DFT results

Crystal	System	Method	Remark	Result
vacancy of S beside a vacancy of S across the layer in free-standing monolayer 2H-MoS2	-	HSE06	such sites, shapes and spins missed their lab check	M<sub>tot</sub> (spin only, q = +1) 1 μB; M<sub>tot</sub> (spin only, q = 0) 0.0 μB; M<sub>tot</sub> (spin only, q = -1) 1 μB
O dangling bond (backed by one Si) with added H near the interface of SiO2 on Si(110)	in the amorphous SiO<sub>2</sub>, 5.8 Å away from interface 1	HSE06	one site in one model	total spin moment in charge state 0 0.00 μB
vacant O site near the interface of SiO<sub>2</sub> on 4H-SiC (0001) and (000-1)	in a-SiO<sub>2</sub> 5.0 Å from interface 1, the Si-face 4H-SiC(0001)/a-SiO<sub>2</sub> interface, site bound to 2 Si	HSE06	one site in one model	total spin moment in charge state +1 1 μB; smallest Si-Si interatomic distance across the vacant site (charge state +1) 3.42 Å; Hirshfeld spin population of the most spin-polarized atom, Si, charge state +1 0.38 μB
oxygen vacancy with 2 neighboring O replaced by 2 N near the interface between amorphous SiO<sub>2</sub> and amorphous InGaZnO<sub>4</sub> (model 2)	in the amorphous SiO<sub>2</sub>, 0.4 Å away from interface 1	HSE06	one site in one model	total spin moment in charge state -2 0.00 μB
an O vacancy with 2 N in place of 2 O beside it near the interface of amorphous Al2O3 on amorphous InGa3Zn2O8	0.3 Å into the amorphous InGa3Zn2O8 from interface 1	HSE06	one site in one model	total spin moment in charge state +2 0.00 μB
H_i point defect near the interface of a-HfO<sub>2</sub> on a-Al<sub>2</sub>O<sub>3</sub>	d = 4.5 Å from interface 2 into a-HfO<sub>2</sub>, bonding: 1 O (q = +1), 2 Hf (q = -1)	HSE06	one site in one model; the H stays a proton, with its electrons on the stack's own atoms	total spin moment in charge state 0 1 μB; nearest-neighbor distance of the H atom, to O, charge state 0 0.986 Å; intrinsic atomic orbital (IAO) partial charge of H in charge state 0 0.37 e; Hirshfeld spin population of the most spin-polarized atom, Hf, charge state 0 0.40 μB
O vacancy in the vicinity of the a-InGaZn<sub>4</sub>O<sub>7</sub>/a-HfO<sub>2</sub> interface	mixed Ga/Zn coordination (1 Ga, 3 Zn), 2.7 Å inside a-InGaZn<sub>4</sub>O<sub>7</sub> from interface 1	HSE06	one site in one model	total spin moment in charge state 0 0.00 μB; shortest interatomic distance across the vacant site, Ga-Zn, for charge state q = 0 2.53 Å
defect complex of Sn_Ga and F near the interface of amorphous Al<sub>2</sub>O<sub>3</sub> on amorphous InGaZnO<sub>4</sub>	in the amorphous InGaZnO<sub>4</sub>, 2.5 Å away from interface 1	HSE06	one site in one model	total spin moment in charge state 0 0.00 μB
oxygen vacancy with incorporated nitrogen near the interface between amorphous HfO<sub>2</sub> and the amorphous In<sub>3</sub>GaZn<sub>2</sub>O<sub>8</sub> beneath it	in the amorphous In<sub>3</sub>GaZn<sub>2</sub>O<sub>8</sub>, 0.5 Å away from interface 1	HSE06	one site in one model	total spin moment in charge state 0 1 μB; nearest-neighbor distance of the N atom, to Ga, charge state 0 1.865 Å; intrinsic atomic orbital (IAO) partial charge of N in charge state 0 -0.86 e; Hirshfeld spin population of the most spin-polarized atom, N, charge state 0 0.77 μB
Ge-for-Mo substitution in a freestanding 2H-phase MoTe<sub>2</sub> monolayer	-	HSE06	may be a broken-symmetry spin state; such sites, shapes and spins missed their lab check	M<sub>tot</sub> (spin only, q = -1) 1 μB; M<sub>tot</sub> (spin only, q = -2) 0.0 μB
Br-for-Se substitution in a freestanding 2H-phase WSe<sub>2</sub> monolayer	-	HSE06	such sites, shapes and spins missed their lab check	M<sub>tot</sub> (spin only, q = +1) 0.0 μB; d<sub>min</sub>(Br–W) in charge state +1 2.58 Å; Q<sub>B</sub>(Br) at q = +1 -0.43 e; M<sub>tot</sub> (spin only, q = 0) 1 μB; d<sub>min</sub>(Br–W) in charge state 0 2.62 Å; Q<sub>B</sub>(Br) at q = 0 -0.47 e
Ga vacancy near the interface of Al2O3 on GaN(0001)	in GaN, 4.2 Å from interface 2 (GaN (000-1), N face, against Al<sub>2</sub>O<sub>3</sub>), 4 N neighbours	HSE06	one site in one model	total spin moment in charge state -2 1 μB; smallest N-N interatomic distance across the vacant site (charge state -2) 3.49 Å; Hirshfeld spin population of the most spin-polarized atom, N, charge state -2 0.74 μB
Si dangling bond with three Si back-bonds in the near-interface region of Si(001) covered by Al<sub>2</sub>O<sub>3</sub>	at a depth of 0.6 Å in Si, measured from interface 2 between its lower (001) face and Al<sub>2</sub>O<sub>3</sub>	HSE06	one site in one model	total spin moment in charge state 0 1 μB; shortest bond length of the Si atom, to Si, charge state 0 2.33 Å; intrinsic atomic orbital (IAO) partial charge of Si in charge state 0 -0.06 e; Hirshfeld spin population of the most spin-polarized atom, Si, charge state 0 0.58 μB
an O vacancy with added 2 H near the interface of amorphous Al2O3 on amorphous InGaZn4O7	0.2 Å into the amorphous Al2O3 from interface 1	HSE06	one site in one model; the passivant doesn't stay bonded at the defect	total spin moment in charge state +4 0.00 μB
free-standing single layer of 1T-PtS<sub>2</sub> with one adsorbed molybdenum atom	-	HSE06	the same atoms are lower as another defect; the spin is unsure; such sites, shapes and spins missed their lab check	M<sub>tot</sub> (spin only, q = +2) 4 μB; M<sub>tot</sub> (spin only, q = -1) 3 μB
an O vacancy near the interface of amorphous HfO2 on amorphous InGa3Zn2O8	0.9 Å into the amorphous HfO2 from interface 2, at a site bonded to 2 Hf + 1 Zn	HSE06	one site in one model	total spin moment in charge state +2 0.00 μB; shortest interatomic distance across the vacant site, Zn-Hf, for charge state q = +2 3.43 Å